{"formula": "w-AlN", "case": "complex of carbon replacing nitrogen and sulfur replacing nitrogen, charge +1, spin 1/2, about Cs symmetry, nucleus: Al with 2 N at 1.84 Å, 1 C at 1.94 Å and 1 S at 2.30 Å, 1.94 Å from the atom with the most spin", "xc": "r²SCAN on HSE06 geometries", "remark": "the isotropic part lacks core polarization", "²⁷Al Fermi contact coupling A_iso [MHz]": 36.7, "²⁷Al dipolar hyperfine coupling b (A_∥ = a_iso + 2b) [MHz]": 8.82}
{"formula": "theta-Al2O3", "case": "complex of fluorine replacing oxygen and nitrogen replacing oxygen, charge +1, spin 1/2, on the O site with 3 Al at a mean 1.83 Å and the O site with 3 Al at a mean 1.79 Å, about C1 symmetry, nucleus: Al with 4 O at 1.86 to 1.99 Å and 1 N at 1.88 Å, 1.88 Å from the atom with the most spin", "xc": "PBEsol on HSE06 geometries", "remark": "the isotropic part lacks core polarization", "²⁷Al Fermi contact coupling A_iso [MHz]": -30.3, "²⁷Al dipolar hyperfine coupling b (A_∥ = a_iso + 2b) [MHz]": -0.69}